First-principles data

| Formula | Space group | Case | Method | Result | measured |
|---|---|---|---|---|---|
| Nb3B4 | Immm | - | DFT-r2SCAN | mass density 7.30 g/cm3; decomposition energy ΔE_d (compound minus competing phases) -6 meV per atom; E_coh 7.11 eV per atom; DOS at the Fermi level 0.28 per eV per atom | density 7.32 g/cm³ (X-ray) |
| CuBSeS | Cc | - | r²SCAN's bands fitted to HSE06's (with spin-orbit coupling) | band gap used in the calculation (HSE06 with spin-orbit coupling) 2.36 eV | - |
| NiTeO4 | P2_1/c | - | r²SCAN+U with the gap of HSE06, with independent particles | Im(ñ) of the film at 248 nm 0.51; n (film, λ = 248 nm) 2.30 | - |
| CuSc3Si2 | Pnma | - | r²SCAN+rVV10 | average volume per atom 18 Å^3/atom | - |
| GaAg2BSe4 | I-4 | temperature: 600, bands: hse06, carriers: holes, doping: 19 | perturbation theory (r²SCAN) | ε_∞ used in AMSET 8.0 | - |
| Rh4GdB4 | P4_2/nmc | - | DFT-PBEsol | mean spin polarisation of the phonon-limited current 1 %; max. current spin polarization P_max over all directions (e–ph scattering only) 5 %; magnitude of the average transport spin polarization (electron–phonon scattering only) 1 %; phonon-limited electrical resistivity at 300 K in the lowest-resistivity direction 62.55 μΩ cm | - |
| Na5AsS4Br2 | Amm2 | - | DFT-HSE06 | computed direct band gap 3.26 eV | - |
| Ni2LaP2 | I4/mmm | - | PBEsol, Reuss's bound at 300 K | PBEsol-calculated K_Reuss at 300 K 118.6 GPa | - |
| PtPdTe3 | R-3m | - | rev-vdW-DF2 | mass density 9.45 g/cm3; decomposition energy ΔE_d (compound minus competing phases) 9 meV per atom; DOS at the Fermi level 0.35 per eV per atom | - |
| ZnBa2Si2O7 | P-42_1m | - | r²SCAN+U | computed direct band gap 4.82 eV | - |
| Al6Sr2O11 | Pnnm | - | r²SCAN0 | computed band gap 7.2 eV | - |
| Fe5Ga3Ge2 | C2/m | - | DFT-r2SCAN | net spin moment 0.0 μB per atom | - |